Simulation summary

Compound & Space group & Case & Theory & Remark & Result \\
\hline
beta-Si3N4 & P63/m & C on Si's site, charge +1, spin 1/2, about Cs symmetry, nucleus: Si with 4 N at 1.73 to 1.75 Å, 3.34 Å from the atom with the most spin, mean of 2 alike & HSE06 & the isotropic part lacks core polarization & Fermi-contact hyperfine coupling a for silicon-29 2.56 MHz; axial spin-dipolar term b of the ²⁹Si A-tensor (A∥ = a_iso + 2b) -0.52 MHz \\
Rh(111) (clean surface) & - & surface Rh atom (bonded to 9 Rh, and to O of the adsorbate; 0.1 Å above the adsorbate-free surface's top heavy atom) beside intact adsorbed SO2, surface coverage 1.01 nm⁻² & r2SCAN ΔSCF on r2SCAN+rVV10 geometries & - & binding energy of the Rh 3d5/2 photoemission line (zero at the Fermi level, calibrated using one measured line) 307.07 eV; Rh 3d5/2 BE shift from the substrate signal -0.15 eV; ΔBE_initial(Rh 3d5/2) vs. substrate peak -0.24 eV; ΔBE_final(Rh 3d5/2) vs. substrate peak 0.09 eV \\
diamond-cubic Ge & Fd-3m & Mn on Ge's site, with the pure elements as reservoirs & rev-vdW-DF2 with HSE06 band edges & an unsure finite-size correction; not checked against measurements & formation energy ΔEf with the Fermi level at the center of the bandgap 1.27 eV; favored charge state for the Fermi level at the gap center -1 e \\
polar orthorhombic (Pca21) HfO2 with Pb on 6.25% of the cation sites and compensating vacancies on 3.12% of the O sites & - & stress-free, one quasi-random Hf30Pb2O62 cell, lowest unconstrained path found for polarization reversal in 32 formula units & r²SCAN & not checked against measurements & polarization switching barrier 35.9 meV per formula unit \\
the gas-phase ion-pair formation e⁻ + HfCl4(PH3) → HfCl4⁻ + PH3⁺ + e⁻ & - & - & r2SCAN-D4//ωB97X-D3(BJ) & not checked against measurements & thermochemical threshold Eth(0 K) 8.94 eV \\
bcc Mo(110) / 9 atomic planes of O-terminated monoclinic MoO2(010) / hcp Ru(0001) junction & - & layers named in order from the bottom, domain matching 23:6:27 in surface cells, strain within 4%, close-packed rows offset in azimuth by 5° then 24° relative to the preceding layer & r²SCAN & an idealized interface; a layer is distorted or partly rebuilt; a lower structure may exist & interlayer spacing between the lower Mo and the MoO2 1.51 Å; nearest-neighbour Mo–O spacing (minimum) between the underlying Mo and the MoO2 1.99 Å; shortest Mo-Mo distance (between the lower Mo and the MoO2) 2.56 Å \\
amorphous In-Ga-Zn oxide (In:Ga:Zn = 10:1:1) & - & H atom (neighbours In at 1.89 Å (which has 5 O), In at 1.95 Å (4 O), In at 2.44 Å (5 O); nearest O at 2.43 and 2.54 Å) at interstitial H (charge -1; as H on metal; nearest metals In at 1.9 Å, In at 1.9 Å, In at 2.4 Å, Zn at 2.7 Å and In at 3.0 Å) & r²SCAN & such values missed their lab check, which had only other elements; a learned potential made the glass; usually not the lowest form at this charge & NQCC C_Q for ²H 0.061 MHz; quadrupolar asymmetry 0.24 \\
gas-phase electron-impact dissociative ionization e + SiH2(SH) → SiH(SH)⁺ + H + 2e & - & - & CCSD(T)//ωB97X-D3(BJ) & not checked against measurements & thermochemical threshold Eth(0 K) 11.10 eV \\